{"formula": "tetragonal CuSb2Sn", "sg": "I-42d, no. 122", "case": "under an applied pressure of 3 GPa", "xc": "HSE06", "calculated band gap [eV]": 0.00}